Calculated properties

- Y2Ge2O5 (P-3m1): PBEsol0 theoretical smallest direct gap 2.300 eV
- trigonal Ge1 Hf1 O8 Si2 (P3m1, trigonal): PBE0 theoretical bandgap energy 6.6 eV
- Ba3SrO2I4 (Cm), -2.4% uniaxial strain along [010]: DFT (PBE) theoretical smallest direct gap 3.288 eV
- NiAs-type manganese selenide, +1% [1-100] uniaxial strain: DFT (PBE) (remark: without LO-TO splitting) highest phonon wavenumber at q = 0 (without LO–TO splitting) 194 1/cm
- orthorhombic B1 N2 Sc1 (Amm2, orthorhombic): rev-vdW-DF2 formation energy from the elements -1.0 eV per atom
- tetragonal Ba1 Ca1 Hf2 O6 (P4/mmm, tetragonal): SevenNet-0 (machine-learned potential) elastic tensor component C44 68.25 GPa, ν_H 0.271, longitudinal sound speed in the polycrystalline material 6.226 km/s, polycrystalline shear wave velocity 3.492 km/s, θ_D^el 476.4 K
- Sc2SeTe2 (R3m): DFT-LDA (remark: doubtful: it includes the strain energy of another functional's geometry) formation energy from the elements -1.3 eV per atom
- hexagonal beryllium (Be) (P63/mmc, hexagonal), +1.6% (0001) biaxial strain: revPBE (remark: without LO-TO splitting) highest phonon wavenumber at q = 0 (without LO–TO splitting) 668 1/cm
- rhombohedral copper metasilicate (CuSiO3) (R32, rhombohedral): LDA+U magnetization M 0.2 μB/atom
- trigonal Hf2 S3 Se3 Zr1 (P3m1, trigonal): DFT-LDA (remark: doubtful: it includes the strain energy of another functional's geometry) formation energy from the elements -1.5 eV per atom
- orthorhombic Mo1 Si6 W2 (C222, orthorhombic), +2.4% (100) biaxial strain: DFT (PBE) strain energy E_s 22.61 meV per atom, mean in-plane normal stress in the tension-positive convention 10.63 GPa
- Ga3PBi2 (Imm2): DFT (PBEsol) theoretical bandgap energy 0.0 eV